We ran optB88-vdW//r2SCAN+rVV10 on (cyclopentadienyl)trimethoxohafnium adsorbed on native oxide of tungsten, modeled as amorphous WO3 with 4.1 OH per nm² (1.46 nm² supercell) (remark: not checked against measurements; a structure isn't fully relaxed; one patch of a glass that a learned potential made; the adsorbed molecule has a nearly broken bond) and found that its energy change on adsorption of the intact molecule (negative if bound) is -2.01 eV.
We ran PBE0-D3(BJ)//ωB97X-D3(BJ) on the gas-phase oxidative addition IrH(CO)3 + H2 → IrH3(CO)3 (remark: the same calculation in ωB97M-V missed its lab check on transition metals' reaction enthalpies) and found that its heat of reaction ΔH at 298 K is -85.4 kJ mol⁻¹.